formula  symmetry  system  functional  remark  result
Co₆PtNi  C2/m  -2.4% uniaxial strain along [100]  EAM (force field)  -  strain energy E_s 2.367 meV atom⁻¹; σ (uniaxial, tension positive) -2.617 GPa
Ag2In2GaSn3  C222  +1% biaxial strain in the (100) plane  PET-OMat-S (machine-learned potential)  doubtful: it relaxed to a cell whose proportions differ from the given one's by over 8%  strain energy E_s 0.638 meV atom⁻¹; half-trace of the in-plane stress tensor (compression negative) 0.393 GPa
ordered Pb₂CdTe₂.₅Se₀.₅  C2/m  -3% biaxial strain in the (001) plane  r2SCAN  -  strain energy E_s 12.03 meV atom⁻¹; half-trace of the in-plane stress tensor (compression negative) -2.078 GPa
WAlO₄  Cmmm  +1.5% biaxial strain in the (001) plane  MACE-MPA-0 (machine-learned potential)  doubtful: it relaxed to a cell whose proportions differ from the given one's by over 8%  strain energy E_s 5.156 meV atom⁻¹; half-trace of the in-plane stress tensor (compression negative) 5.064 GPa
CsY5S8  C2/m  -3.6% biaxial strain in the (001) plane  PBEsol  -  strain energy E_s 22.73 meV atom⁻¹; half-trace of the in-plane stress tensor (compression negative) -3.920 GPa
La2Cu2AlInGa4  Pmm2  +1.5% biaxial strain in the (100) plane  MACE-MPA-0 (machine-learned potential)  -  strain energy E_s 3.719 meV atom⁻¹; half-trace of the in-plane stress tensor (compression negative) 1.895 GPa
beta-BiNbO₄  -  -1% biaxial strain in the (010) plane  r2SCAN  -  strain energy E_s 1.945 meV atom⁻¹; half-trace of the in-plane stress tensor (compression negative) -1.948 GPa
InGa3Tl4Se8  P3m1  -0.5% biaxial strain in the (0001) plane  MACE-MPA-0+D3(BJ) (machine-learned potential)  -  strain energy E_s 0.327 meV atom⁻¹; half-trace of the in-plane stress tensor (compression negative) -0.375 GPa
CaTiP₂O₈  C2/m  +3.6% biaxial strain in the (100) plane, other dimensions held  r2SCAN  doubtful: two programs disagree under PBEsol  strain energy E_s 20.73 meV atom⁻¹
Pd₄NiCuSn₂  Pmmm  +1.5% shear strain between [010] and [001]  MACE-MPA-0 (machine-learned potential)  -  strain energy E_s 0.654 meV atom⁻¹; shear stress σ_s 0.891 GPa
Mn₆BGe₂  P6̄2m  +1.5% uniaxial strain along [11-20]  SevenNet-l3i5 (machine-learned potential)  -  strain energy E_s 0.741 meV atom⁻¹; σ (uniaxial, tension positive) 1.341 GPa
Co₇Sn  Fm3̄m  +1.6% uniaxial strain along [110]  LAK  doubtful  strain energy E_s 0.747 meV atom⁻¹; σ (uniaxial, tension positive) 1.496 GPa
AlBN2  P-4m2  -3% biaxial strain in the (110) plane  PET-OMat-S (machine-learned potential)  -  strain energy E_s 24.18 meV atom⁻¹; half-trace of the in-plane stress tensor (compression negative) -16.27 GPa
ZnIn2Se4  R3m  +2% biaxial strain in the (0001) plane  SevenNet-0+D3(BJ) (machine-learned potential)  -  strain energy E_s 4.842 meV atom⁻¹; half-trace of the in-plane stress tensor (compression negative) 1.450 GPa
LiCa₂AgCl₆  R3  -1% biaxial strain in the (0001) plane  PBEsol  -  strain energy E_s 0.894 meV atom⁻¹; half-trace of the in-plane stress tensor (compression negative) -0.419 GPa
HfNb2MoC4  C2/m  -1.5% uniaxial strain along [001]  PET-MAD-S 1.6 (machine-learned potential)  -  strain energy E_s 2.715 meV atom⁻¹; σ (uniaxial, tension positive) -5.222 GPa
CrMn3Ni2  Amm2  +2.4% biaxial strain in the (001) plane  MEAM (force field)  -  strain energy E_s 8.694 meV atom⁻¹; half-trace of the in-plane stress tensor (compression negative) 4.712 GPa
V4Pd4AgAu3  C2  -1% biaxial strain in the (001) plane  MACE-MPA-0 (machine-learned potential)  -  strain energy E_s 1.322 meV atom⁻¹; half-trace of the in-plane stress tensor (compression negative) -1.420 GPa
SrNiO₃  P6₃mc  -1.5% biaxial strain in the (11-20) plane  r2SCAN  -  strain energy E_s 3.846 meV atom⁻¹; half-trace of the in-plane stress tensor (compression negative) -3.188 GPa
Sc₄SbS₂  Cmcm  -4.5% biaxial strain in the (001) plane  PET-OMAD-S (machine-learned potential)  -  strain energy E_s 35.29 meV atom⁻¹; half-trace of the in-plane stress tensor (compression negative) -6.235 GPa
MnSeO4  Cmcm  -2.25% biaxial strain in the (001) plane  CHGNet 0.3.0 (machine-learned potential)  -  strain energy E_s 3.218 meV atom⁻¹; half-trace of the in-plane stress tensor (compression negative) -1.752 GPa
Pt₂Cu₃Al₅  P4/mmm  +1.2% uniaxial strain along [110]  EAM (force field)  doubtful: it relaxed to a cell whose proportions differ from the given one's by over 8%  strain energy E_s 0.667 meV atom⁻¹; σ (uniaxial, tension positive) 1.245 GPa
Ga₂Al₄P₅As  Cm  +2% biaxial strain in the (001) plane  GFN1-xTB (tight binding)  -  strain energy E_s 6.169 meV atom⁻¹; half-trace of the in-plane stress tensor (compression negative) 2.229 GPa
Ba₃As₂S₈  P3̄m1  +1.5% biaxial strain in the (0001) plane, other dimensions held  PET-MAD-S 1.6+D3(BJ) (machine-learned potential)  -  strain energy E_s 2.997 meV atom⁻¹; half-trace of the in-plane stress tensor (compression negative) 1.141 GPa